DFT results

compound & space group & case & functional & remark & defect formation energy [eV] \\
\hline
trigonal InGa$_{2}$P$_{2}$Sb & P3m1 & neutral phosphorus monovacancy (next to 4 Ga), 24-site supercell, all Δμ = 0 relative to the elemental phases & WC & doubtful: it includes the strain energy of another functional's geometry & 2.1 \\